At the rev-vdW-DF2 level, CdI2-type FeI2 (-1% strain applied along the [11-20] axis) shows an average DOS within approximately ±0.4 eV of the Fermi level of 1.059 states/eV per atom, a maximum spin magnetic moment on a single atom of 3.336 Bohr magnetons, an E(ε) − E(0) of 0.442 meV/atom and a uniaxial stress (tension positive) of -0.531 GPa. In experiments on unstrained FeI2 (CdI2 type, P-3m1), the ordered moment is 3.7 μB (for Fe).